Computed values

With SevenNet-l3i5 (machine-learned potential), we obtain for MgLa2 (Cmcm) ((001) biaxial strain, ε∥ = +1%, ε⊥ = 0) an energy relative to the unstrained cell of 1.714 meV/atom and a mean in-plane stress, positive in tension of 0.813 GPa.

With r²SCAN+rVV10, we obtain for HgSnSe (Cmme) (+2% equibiaxial strain in (001)) (remark: doubtful) an energy relative to the unstrained cell of 7.413 meV/atom.

With GGA-PBEsol, we obtain for In3GaAs3Sb (Pm) (-1.5% [001] uniaxial strain) an energy relative to the unstrained cell of 1.461 meV/atom and a uniaxial stress, positive in tension of -1.093 GPa.

With PET-OMAD-S (machine-learned potential), we obtain for MgMoN2 (P63/mmc) (+4.5% equibiaxial strain in (10-10)) an energy relative to the unstrained cell of 61.42 meV/atom and a mean in-plane stress, positive in tension of 20.99 GPa.

Calculations on FeCoNi2 (P4/mmm) (-1% biaxial strain in the (001) plane) with MEAM (force field) yield an energy relative to the unstrained cell of 2.140 meV/atom and a mean in-plane stress, positive in tension of -3.080 GPa.

Calculations on HfMoSi2C4 (P3m1) (-1% biaxial strain in the (0001) plane) with SevenNet-l3i5 (machine-learned potential) yield an energy relative to the unstrained cell of 3.057 meV/atom and a mean in-plane stress, positive in tension of -3.844 GPa.

Calculations on orthorhombic CrB ([001]–[010] shear strain: +1.5%) with CHGNet 0.3.0 (machine-learned potential) yield an energy relative to the unstrained cell of 0.385 meV/atom and a shear stress of 0.984 GPa.

With CHGNet 0.3.0 (machine-learned potential), we obtain for ordered Pd4Te0.5S0.5 (P-4) (-1.6% equibiaxial strain in (001)) an energy relative to the unstrained cell of 1.928 meV/atom and a mean in-plane stress, positive in tension of -1.158 GPa.

With r²SCAN, we obtain for Bi2GeO5 (Cmc21) (+1.5% equibiaxial strain in (100)) an energy relative to the unstrained cell of 2.076 meV/atom and a mean in-plane stress, positive in tension of 1.451 GPa.

Calculations on AcHgO6I (P312) ((10-10) biaxial strain, ε∥ = +3%, ε⊥ = 0) with PET-MAD-S 1.6+D3(BJ) (machine-learned potential) yield an energy relative to the unstrained cell of 18.92 meV/atom and a mean in-plane stress, positive in tension of 6.066 GPa.

With HSE, we obtain for CaCuF6 (R-3) (-0.8% biaxial strain in the (0001) plane) an energy relative to the unstrained cell of -0.040 meV/atom and a mean in-plane stress, positive in tension of -0.113 GPa.

Calculations on Be2SnSiAs4 (I-4) (+1.6% equibiaxial strain in (110)) with PET-OMat-S (machine-learned potential) yield an energy relative to the unstrained cell of 5.065 meV/atom and a mean in-plane stress, positive in tension of 2.333 GPa.

Calculations on L21 Co2MnGa (-0.8% [110] uniaxial strain) with MACE-MPA-0 (machine-learned potential) yield an energy relative to the unstrained cell of 0.573 meV/atom and a uniaxial stress, positive in tension of -1.922 GPa.

Calculations on gamma-Si3N4 (Fd-3m) (+1.6% uniaxial strain along [001]) with GFN1-xTB (tight binding) yield an energy relative to the unstrained cell of 2.836 meV/atom and a uniaxial stress, positive in tension of 6.284 GPa.

With LDA, we obtain for rock salt SnTe (Fm-3m) (under uniaxial strain of +3% in the [110] direction, other dimensions fixed) an energy relative to the unstrained cell of 7.530 meV/atom and a uniaxial stress, positive in tension of 2.560 GPa.

With CHGNet 0.3.0 (machine-learned potential), we obtain for ordered Ga0.75Al0.25N (I-42m) (-4.5% [001] uniaxial strain) an energy relative to the unstrained cell of 6.010 meV/atom and a uniaxial stress, positive in tension of -3.348 GPa.

With SCAN, we obtain for GaAl5PAs5 (P3m1) (-2.4% equibiaxial strain in (0001)) an energy relative to the unstrained cell of 15.53 meV/atom and a mean in-plane stress, positive in tension of -4.754 GPa.

Calculations on Mg2CdZnTe4 (P-4m2) (+1% equibiaxial strain in (110)) with LDA+U yield an energy relative to the unstrained cell of 0.848 meV/atom and a mean in-plane stress, positive in tension of 0.429 GPa.

Calculations on ordered Sn0.25Si0.25Ge0.5 (Pmm2) (under uniaxial strain of -2.4% in the [100] direction, other dimensions fixed) with TPSS yield an energy relative to the unstrained cell of 5.041 meV/atom and a uniaxial stress, positive in tension of -2.831 GPa.

Calculations on MgZnTe2 (I-42d) (+1% biaxial strain in the (110) plane) with PET-OMAD-S (machine-learned potential) yield an energy relative to the unstrained cell of 1.371 meV/atom and a mean in-plane stress, positive in tension of 0.702 GPa.

Calculations on Ga2SiSe (I-42d) (-0.5% equibiaxial strain in (100)) with r²SCAN yield an energy relative to the unstrained cell of 0.366 meV/atom and a mean in-plane stress, positive in tension of -0.510 GPa.

Calculations on stannite Cu2CdGeSe4 (under uniaxial strain of +1.6% in the [100] direction, other dimensions fixed) with AM05 yield an energy relative to the unstrained cell of 1.487 meV/atom and a uniaxial stress, positive in tension of 1.248 GPa.

With PET-MAD-S 1.6+D3(BJ) (machine-learned potential), we obtain for InGaTe3 (Cmc21) (+1.5% [100] uniaxial strain) an energy relative to the unstrained cell of 1.190 meV/atom and a uniaxial stress, positive in tension of 0.783 GPa.

Calculations on Rb2SrCd2S4 (C2/m) (+1% biaxial strain in the (001) plane) with r²SCAN+D3(BJ) yield an energy relative to the unstrained cell of 1.210 meV/atom and a mean in-plane stress, positive in tension of 0.675 GPa.

Calculations on B2 PdAl (+1.2% equibiaxial strain in (001)) with r²SCAN (remark: doubtful: the k-mesh, or the interpolation on it, may be too coarse) yield an energy relative to the unstrained cell of 0.781 meV/atom and a mean in-plane stress, positive in tension of 1.147 GPa.

With LDA, we obtain for Hg4Zn3Se2Te5 (R3m) (+2.4% equibiaxial strain in (11-20)) an energy relative to the unstrained cell of 8.619 meV/atom and a mean in-plane stress, positive in tension of 1.979 GPa.

Calculations on wurtzite BeO (P63mc) (-1% uniaxial strain along [1-100]) with r²SCAN yield an energy relative to the unstrained cell of 0.906 meV/atom and a uniaxial stress, positive in tension of -4.245 GPa.

With GFN1-xTB (tight binding), we obtain for InAl2PAs2 (I-4m2) (-3% [110] uniaxial strain) an energy relative to the unstrained cell of 2.914 meV/atom and a uniaxial stress, positive in tension of -1.276 GPa.

Calculations on Mg2TiO4 (P-3m1) (+4.5% shear strain between [1-100] and [0001]) with GGA-PBEsol yield an energy relative to the unstrained cell of 2.919 meV/atom and a shear stress of 1.877 GPa.

Calculations on Mo2Ru3Ni (P-6m2) ([11-20]–[1-100] shear strain: +6.75%) with HSE (remark: doubtful) yield an energy relative to the unstrained cell of 22.87 meV/atom and a shear stress of 7.479 GPa.

Calculations on Ga3AlP2Sb2 (R3m) (-1.2% [11-20] uniaxial strain) with PET-OMAD-S (machine-learned potential) yield an energy relative to the unstrained cell of 0.818 meV/atom and a uniaxial stress, positive in tension of -0.918 GPa.

With GGA-PBEsol, we obtain for BaScGeF (P4/nmm) ((110) biaxial strain, ε∥ = +2%, ε⊥ = 0) an energy relative to the unstrained cell of 5.868 meV/atom and a mean in-plane stress, positive in tension of 1.840 GPa.